Computed values

Task: estimate the PBE0-D3(BJ)//ωB97X-D3(BJ) result for the polar dissociation of an isolated InH2Br molecule to InHBr⁺ and H⁻ by electron impact (remark: not checked against measurements).
Answer: thermodynamic threshold (T = 0 K) 9.46 eV

Q: What does scalar-relativistic MP2 give for the isolated neutral C–Kr diatomic system (energies in the center-of-mass system, collision at zero impact parameter, lowest state found) (remark: not checked against measurements)?
A: The r_min at 1000 eV is 0.3862 Å and the r_min at 3000 eV is 0.2378 Å.

Q: What does harmonic transition-state theory on r²SCAN+rVV10//rev-vdW-DF2 give for bond scission in Ta(HI)NI* to give TaNI* and HI* on the N-terminated ε-TaN(10-11) slab (remark: the same calculation in rev-vdW-DF2 missed its lab check on barriers)?
A: The log₁₀ of the forward rate constant kf (s⁻¹) at 200 °C is 6.8, the log₁₀ of the forward rate constant kf (s⁻¹) at 300 °C is 7.7, the log₁₀ of the forward rate constant kf (s⁻¹) at 400 °C is 8.4 and the log10 of the reverse rate constant in s⁻¹ at 300 °C, per site at unit coverages is 6.1.

Task: estimate the LAK + Landauer transport result for Zn at the Σ5 (210)[001] symmetric tilt grain boundary in fcc Ir (substituting for Ir, 1.21 solute atoms per nm²) (remark: the same calculation in r2SCAN missed its lab check on pure metals' clean boundaries; may not be converged).
Answer: increase in resistance-area product over the clean boundary 0.126 fΩ m², RA product 0.611 fΩ m², average electron reflection coefficient 55.2 % and specific Landauer conductance (per unit area) 0.9042 ×10¹⁵ S/m²

Task: estimate the transition-state theory on optB88-vdW//r²SCAN+rVV10 result for the reaction aniline → NHPh* + H* (by N-H scission, with the H going to the surface's O) on (110)-oriented W with a (2×1) superstructure of O in threefold hollows (one O per two surface W atoms) (1.13 nm² supercell, gas pressure 10 Pa) (remark: r2SCAN+rVV10 missed its lab check on sticking probabilities; with estimated vibrations).
Answer: log10 of the forward rate constant from the adsorbed state (s⁻¹) at 250 °C 5.2

Q: What does DFT-r2SCAN give for solute La atoms in elemental rhodium (Rh) [Fm-3m] (remark: this method missed its lab check on differences between solutes)?
A: The activation energy for vacancy-mediated diffusion at equilibrium, referenced to the most stable site is 2.70 eV.

Q: What does DFT-r2SCAN give for a C dangling bond (backed by three Si) with added NH2 near the interface of SiO2 on the polar faces of 4H-SiC (0.9 Å deep in 4H-SiC, interface 2, C-face (000-1) 4H-SiC/SiO2) (remark: one site in one model; one charge is only metastable; a lower structure may be missing; the same calculation in HSE06 missed its lab check)?
A: The thermodynamic transition level ε(+2/+1) relative to the 4H-SiC valence band maximum is -0.26 eV.

Q: What does DFT (LDA) give for t-phase Hf0.5Zr0.5O2 (space group P42/nmc) with 6.25 cation% Si (on a (001) polar-phase template at -3% epitaxial strain, in its own energetically favored orientation, one Hf15Zr15Si2O64 quasirandom configuration) (remark: not checked against measurements; the tetragonal cell is distorted, and is tetragonal only on average)?
A: The smallest pseudocubic lattice constant is 4.830 Å, the intermediate pseudo-cubic cell parameter is 5.070 Å and the max(apc, bpc, cpc) is 5.200 Å.

Q: What does optB88-vdW//rev-vdW-DF2 give for the Ni(CH3)Cl* + H* → NiCl* + CH4* step on the (110) surface of NiAl with mixed Al/Ni termination (remark: this method puts whole depositions too far uphill)?
A: The energy change of the surface reaction, each species adsorbed on its own is -0.33 eV.

Task: estimate the rev-vdW-DF2 result for PH adsorbed on the Co/Si-terminated CoSi(100) surface (remark: some starts fell apart, so it may be short-lived).
Answer: closest P(ads)–Si(surf) contact 2.21 Å, closest P(ads)–Co(surf) contact 2.31 Å, closest H(ads)–Co(surf) contact 1.57 Å and intramolecular P–H bond length of the adsorbed species 1.72 Å

Task: estimate the HSE06 ΔSCF on r²SCAN+rVV10 geometries result for a B atom (in BF2; bonded to 2 F, and to O of the surface) of reacted BF3 (split into BF2 (on O) and F (on Si)) on dried amorphous SiO2, with strained, exposed Si and 1.4 free OH per nm² (coverage 0.69 per nm²) (remark: its lab check passed, but had no case like this; one small patch, and a learned potential made the glass; the surface is metastable, as it has a lower form; other products may be lower).
Answer: boron 1s ionisation energy referred to the adsorbate-free surface's vacuum level after calibration against a single measured line 200.90 eV

Task: estimate the DFT-HSE06 result for P42/nmc-phase Hf0.5Zr0.5O2 whose cation sites are 3.12% Ca and whose O sites are 1.56% vacant, the vacancies compensating the dopant (zero external stress, random alloy modelled by one Zr16Hf15CaO63 SQS) (remark: not checked against measurements).
Answer: average ion-clamped dielectric constant ε∞ 4.54

Q: What does RPBE//rev-vdW-DF2 give for the (201) surface of rhodium monosilicide (RhSi) [Pnma] (outer planes as cut: Si/Si/Rh/RhSi at depths of 0.0/0.4/0.7/1.0 Å, axes: 5.6 × 3.1 × 6.4 Å) (remark: not checked against measurements)?
A: The vacuum work function is 4.76 eV.

Q: What does rev-vdW-DF2 give for the reaction cyclo[CCHCH2CHCHCHCHCH]* + O* → cyclo[CCCH2CHCHCHCHCH]* + OH* on Cu(111) (remark: this method missed its lab check)?
A: The Ea relative to separately adsorbed reactants is 0.75 eV.

Task: estimate the r²SCAN-D4//ωB97X-D3(BJ) result for the gas-phase dissociative electron attachment e⁻ + AlMe(OH) → AlMe + OH⁻ (remark: not checked against measurements).
Answer: thermodynamic threshold (T = 0 K) 2.57 eV

Task: estimate the DFT-PBEsol result for Cu diffusing along the (11-24)[1-100] STGB of hcp Ru (remark: the same calculation in r2SCAN missed its lab check).
Answer: energy difference between substitutional Cu and the most stable state of Cu there 0.00 eV, energy of the Cu_Ru–V_Ru pair relative to the most stable Cu state there 1.51 eV and excess energy of interstitial or interstitialcy Cu over the most favorable Cu state there 0.45 eV

Task: estimate the DFT-HSE06 result for Ba2Cu3P4 [Ibam] (r2SCAN structure, axes c < a < b).
Answer: ρ₀λ product along a (constant mean free path approximation) 23.6 ×10⁻¹⁶ Ω m², ρλ along the b axis at constant λ 40.9 ×10⁻¹⁶ Ω m², product of bulk resistivity and electron mean free path for current along c, with constant mean free path 29.9 ×10⁻¹⁶ Ω m² and resistivity × mean free path (constant MFP, based on direction-averaged conductivity) 29.9 ×10⁻¹⁶ Ω m²

Task: estimate the HSE06-D3(BJ) on r²SCAN+rVV10 geometries result for a 5-layer stack of WSe2 in AbA CaC BcB CaC AbA stacking (sites lettered from the bottom, anions in capitals) (remark: not checked against measurements).
Answer: out-of-plane potential difference (top minus bottom, in vacuum) 0.0 mV and 2D polarization Pz (+z upward, normal to the layers) 0.000 pC/m

Q: What does transition-state theory on HSE06-D3(BJ)//r²SCAN+rVV10 give for the reaction Al (adatom) + Ga (top layer) → Al (top layer) + Ga (adatom) (an adatom's exchange into the top layer) on clean (10-10) surface of GaN (in-plane supercell area 1.32 nm²) (remark: not checked against measurements)?
A: The log10 of the rate coefficient for crossing the barrier, in s⁻¹, at 700 °C is 6.6, the log10 of the rate coefficient for crossing the barrier, in s⁻¹, at 900 °C is 7.6 and the log10 of the rate coefficient for crossing the barrier, in s⁻¹, at 1100 °C is 8.4.

Task: estimate the ωB97M-V//r²SCAN+rVV10 result for the etch reaction HfF4(s) + 4 HCl(g) → HfCl4(g) + 4 HF(g) of HfF4(s) [C2/c] (remark: only r2SCAN+rVV10 has a lab check's verdict).
Answer: energy change of the overall reaction per etched atom 3.53 eV

Task: estimate the PBE0-D3(BJ) result for the gas-phase reaction InH2(NiPr2) → InH2(NHiPr) + propene.
Answer: transition-state imaginary wavenumber (magnitude) 1292 cm^-1, dTS(C-H), breaking bond 1.644 Å, dTS(N-C), breaking bond 1.546 Å and internuclear distance of the partially formed N-H bond in the activated complex 1.177 Å

Q: What does PBEsol ΔSCF on r²SCAN+rVV10 geometries give for a C atom (bonded to H, O and C, and to 2 Mo of the surface) of intact adsorbed butanal on (110) surface of molybdenum with a 2×1 superstructure of oxygen in threefold hollows at half-monolayer coverage (coverage = 0.89/nm2) (remark: not checked against measurements)?
A: The core-level C 1s binding-energy shift (relative to C bonded to H, O and C in gaseous butanal, after adding the adsorbate-free surface's work function) is -3.39 eV.

Q: What does ωB97M-V//ωB97X-D3(BJ) give for the gas-phase dissociation SiMeF3 → SiMeF2 + F (remark: not checked against measurements)?
A: The ΔE_diss(0 K) is 7.07 eV.

Task: estimate the r²SCAN ΔSCF on r²SCAN+rVV10 geometries result for an O atom (bonded to C, and to Ti of the surface) of intact adsorbed MeCHO on clean TiN(100) (coverage = 0.86/nm2) (remark: not checked against measurements).
Answer: core-level O 1s binding-energy shift (relative to O bonded to C in gaseous MeCHO, after adding the adsorbate-free surface's work function) -5.23 eV, initial-state part of the O 1s shift (relative to O bonded to C in gaseous MeCHO, after adding the adsorbate-free surface's work function) -1.34 eV and final-state (screening) part of the O 1s shift (relative to O bonded to C in gaseous MeCHO, after adding the adsorbate-free surface's work function) -3.89 eV